Calculations on In2CTe (R3m) with PBEsol+D3(BJ) (remark: doubtful) yield a density of states within about 0.2 eV of the Fermi level of 0.015 states/eV per atom.

With r2SCAN+rVV10, we obtain for the PdNiGaAs(100) surface (Pmn2_1) (3.5 Å film) a density of states within about 0.2 eV of the Fermi level of 0.422 states/eV per atom.

Calculations on the InAlNSb(11-20) surface (P3m1) (9.7 Å film) with PBE yield a density of states within about 0.2 eV of the Fermi level of 0.118 states/eV per atom.

With PBEsol, we obtain for the ε-iron(0001) surface (5.8 Å film) (remark: doubtful) a density of states within about 0.2 eV of the Fermi level of 1.244 states/eV per atom.